DFT results

compound; space group; case; theory; remark; ⁶⁹Ga nuclear quadrupole coupling eQV_zz/h [MHz]; Voronoi spin population of the atom [electrons]
wurtzite GaN; P63mc; Mn on Ga's site next to a vacancy of Ga, charge +1, spin 2, about C1 symmetry, nucleus: Ga with 4 N at 1.93 to 1.97 Å, 6.1 Å from the atom with the most spin; PBEsol on HSE06 geometries; "a state with opposed spins is lower; the ground state is unsure"; 13.8; -0.003